First-principles data

Crystal; Space group; Theory; Result
high-temperature yttrium borohydride; -; r²SCAN; "centroid of the Y-projected phonon DOS 154 cm^-1; centroid of the B-projected phonon DOS 593 cm^-1; centroid of the H-projected phonon DOS 1342 cm^-1"
MgZnSeS; P3m1; r²SCAN; "centroid of the Mg-projected phonon DOS 273 cm^-1; centroid of the Zn-projected phonon DOS 133 cm^-1; centroid of the Se-projected phonon DOS 149 cm^-1; centroid of the S-projected phonon DOS 240 cm^-1"